natively oxidised molybdenum (modelled by amorphous MoO$_{3}$ with 4.1 OH per square nanometre) against amorphous SiO$_{2}$ with 4.1 OH per square nanometre, initial uptake of dichlorobis(cyclopentadienyl)hafnium with no inhibitor, p$_{precursor}$ = 10 Pa
functional: transition-state theory on optB88-vdW//r2SCAN+rVV10 (no better than guessing on published processes)
remark: r2SCAN+rVV10 missed its lab check on sticking probabilities; first steps on ideal surfaces, not a film's selectivity; one patch of a glass that a learned potential made; the limits are for a further step that takes 1 s or no time; the reference surface relaxed to a lower form; the slab has a lower form; this approach missed its lab check on selectivity; uptake on SiO2 may be too low; uptake on oxidised Mo is rough
lower limit of log10 of the uptake rate on oxidised Mo over that on SiO2 (150 °C): 0.0
upper limit of log10 of the uptake rate on oxidised Mo over that on SiO2 (150 °C): 1.1